First-principles data

According to r2SCAN, cubic ordered LiHg0.5Cd0.5 (Fm-3m) has an Allen-Dynes logarithmic average frequency ωln calculated with the r2SCAN functional of 8.4 meV, a λL (clean limit, r2SCAN) of 31 nm, a clean-limit coherence length (r2SCAN) of 874 nm, a superconducting gap variation over the Fermi surface (r2SCAN) of 19 % and an electron–phonon coupling constant times mean square phonon energy in r2SCAN of 173 meV².
At the r2SCAN, harmonic level, LaIr2Ge7 (Cmmm) shows a r2SCAN-calculated lowest optical vibrational frequency at Γ (minus sign for imaginary modes) of 25 cm^-1, a max. phonon frequency at q = 0 (r2SCAN, without NAC) of 286 cm^-1, an ω_min at cell-doubling q-points (r2SCAN, negative if imaginary) of -57 cm^-1, a r²SCAN minimum phonon frequency (negative if imaginary, otherwise set to 0) of -57 cm^-1 and a highest r2SCAN phonon frequency of 286 cm^-1.
At the r2SCAN+rVV10 level, trigonal K1 P3 Sn3 (P3m1) shows a volume per atom of 26.3 Å3/atom.
According to r2SCAN, NaLu2AuO4 (P-3m1) has a heat of formation of -2.73 eV/atom.
At the r2SCAN level, orthorhombic As6 Ba4 Cd3 Li2 (Cmcm) shows a smallest direct gap of the r2SCAN band structure underlying the model of 0.71 eV.
According to r2SCAN, tetragonal H3 Li3 Pt2 (I4/mmm) has a volume per atom of 9.9 Å3/atom.
According to r2SCAN, tetragonal Ca1 Cs1 O4 Ta1 (P4/nmm) has an electronic part of the relative permittivity (εel) of 3.89, a frequency of the softest optical mode at the Brillouin-zone center of -77 cm^-1 and a maximum zone-center phonon frequency with LO-TO splitting of 780 cm^-1.
At the r2SCAN level, orthorhombic Ge1 Ir1 Nb1 (Pnma) shows a mass density of 12.70 g cm⁻³, a ΔE vs. competing phases of 141 meV per atom, a cohesive energy (E_coh) of 6.38 eV/atom and a DOS at EF of 0.20 per eV per atom.
At the HSE06 level, tetragonal Ga1 Se4 Tl1 Zn1 (I-4) shows a calculated direct band gap of 1.40 eV.
At the PBEsol level, Ti3SnB4 (P-6m2) shows a ρph(300 K) along the most conductive axis of 10.94 μΩ-cm, a maximum-to-minimum directional resistivity ratio of 1.60, a ρph(77 K) from Ziman's resistivity formula of 0.73 μΩ-cm, a phonon-limited temperature coefficient of resistivity α (300 K) of 0.48 % per K, a τ_Drude(300 K) of 26.6 fs and a DFT-PBEsol intraband plasma frequency of 3.84 eV.
According to r2SCAN+rVV10, orthorhombic As1 Ir1 Mg1 (Pnma) has a mass density of 9.93 g cm⁻³, a ΔE vs. competing phases of 92 meV per atom, a cohesive energy (E_coh) of 4.61 eV/atom and a DOS at EF of 0.315 per eV per atom.
At the r2SCAN, from the optical spectrum level, AcAlI (P-3m1) shows a Drude plasma energy ħω_p of 2.31 eV.
At the r2SCANh level, cubic potassium hexahydridoplatinate (K2PtH6) (Fm-3m) shows a heat of formation of -0.50 eV/atom.
Experiment gives CaCO3 (calcite) a refractive index of 1.658 (at 589 nm, one index of a birefringent crystal). Experiment gives CaCO3 (calcite, R-3c) a size of the birefringence of 0.172 (optically negative). At the r2SCAN, of the electrons alone, at long wavelengths level, hexagonal calcium carbonate (CaCO3) (P6_322) shows a refractive index of 1.606 and a birefringence δ of 0.131.
At the HSE06 level, orthorhombic Cu1 Hf1 Na1 Se3 (Cmcm) shows a heat of formation of -1.21 eV/atom.
As measured, Ag2Se (P212121) has a density of 8 g/cm³ and a cohesive energy of 2.91 eV per atom (heats of formation). According to r2SCAN+rVV10, monoclinic silver selenide (Ag2Se) (P2_1/c) has a mass density of 8.22 g cm⁻³, a cohesive energy (E_coh) of 3.12 eV/atom and a DOS at EF of 0.009 per eV per atom.
According to r2SCAN, orthorhombic Cs1 Na2 (Imma) has a calculated bandgap energy of 0.00 eV.
At the a learned potential, quasi-harmonic to first order, on a structure that the potential relaxed and DFT didn't level, tetragonal Cu1 Ga9 La1 Rh6 (I4mm) shows an average linear thermal expansion coefficient at 300 K (machine-learning potential) of 12.6 ppm/°C, an average linear CTE (300–1000 K, MLIP) of 13.0 ppm/°C, a Grüneisen parameter γ at 300 K (MLIP) of 2.08, a thermal pressure coefficient αK_T at 300 K (MLIP) of 5.44 MPa/K, an αa(300 K) from a machine-learned interatomic potential of 11.2 ppm/°C and a coefficient of thermal expansion in the b direction at 300 K calculated with a machine learning interatomic potential of 11.2 ppm/°C.
According to HSE06+D3, monoclinic Cl1 F2 Sb1 (Cm) has a calculated direct band gap of 5.70 eV, a mass density of 3.68 g cm⁻³ and a ΔE vs. competing phases of 33 meV per atom.
At the r2SCAN+rVV10, averaged at 300 K level, monoclinic As4 Ga2 Mg3 (C2) shows an average hole effective mass of 0.49 m0.
At the r2SCAN+rVV10 level, LiSrAlSb2 (I-4m2) shows a static k value of 25.2.
At the DD-r2SCANH with spin-orbit coupling level, monoclinic Ga1 O8 P2 Sb1 (C2) shows an excess of the smallest direct bandgap over the fundamental bandgap at the DD-r2SCANH level of 0.03 eV.
At the PBEsol level, rhombohedral H6 Lu1 O6 P3 (R-3) shows a volume per atom of 12.2 Å3/atom.
At the PBEsol with the coupling to phonons level, CaIrIn5 (P4/mmm) shows a γ of 7.51 mJ/(mol K²).
According to HSE06, Na2ZnGeS4 (I-4) has a calculated bandgap energy of 3.65 eV.
According to r2SCAN, tetragonal Cu1 Pt2 Zn1 (P4/mmm) has a mass density of 15.61 g cm⁻³, a ΔE vs. competing phases of 2 meV per atom, a cohesive energy (E_coh) of 4.60 eV/atom and a DOS at EF of 0.35 per eV per atom.
At the r2SCAN+rVV10 level, triclinic As4 K2 Pb2 S9 (P1) shows a mass density of 3.94 g cm⁻³, a ΔE vs. competing phases of 53 meV per atom and a cohesive energy (E_coh) of 3.36 eV/atom.
At the phonons alone in r2SCAN, at 300 K level, cubic Al1 Ga1 Li1 Pt1 (F-43m) shows a mean free path of conduction electrons at 300 K with the r2SCAN meta-GGA of 13.7 nm.
At the r2SCAN level, trigonal I2 Lu2 P1 (P-3m1) shows a line resistivity at 8 nm linewidth and 300 K (square cross-section, r2SCAN) of 39.5 μΩ-cm.
At the HSE06 level, Ra2LuTaO6 (Fm-3m) shows a calculated direct band gap of 5.16 eV, a mass density of 9.90 g cm⁻³ and a ΔE vs. competing phases of -89 meV per atom.
At the the Bethe-Salpeter equation (on r2SCAN's bands) level, L-SbOF (Pnma) shows a lowest singlet exciton binding energy from the Bethe–Salpeter equation of 0.501 eV and an E(S1) − E(T1) of 574.1 meV.
According to PBEsol, cubic Mg2 P1 (Fm-3m) (wavelength: 532, thickness: 10) has a lowest plasma energy Ep over electric-field directions of 6.39 eV, an intermediate principal plasma energy normalized to the largest of 1, a spectral width of the transparent region above the lowest plasmon frequency of 0.16 eV, a spectral reflectance at 532 nm of 60 %, a plasmonic FOM (−Re ε/Im ε) at 532 nm of 1.05 and a color coordinate L* of 80.